Calculated properties

Within DFT-HSE06, the As–Mg complex (As_N–Mg_Ga) in wurtzite gallium(III) nitride (lowest-energy configuration for each charge state) (remark: the pair may not be bound; not checked against measurements) is found to have a V_rel (q = -1, E_F = VBM) of 19.2 Å3, a ΔV_rel (q = -1, E_F = E_C) of 13.1 Å3, a formation energy shift per percent of tensile biaxial (001) strain, q = -1, at E_F = E_V of -380 meV/% and a formation energy strain slope, uniaxial tension ∥ [100], q = -1, E_F − E_VBM = 0 of -129 meV/%.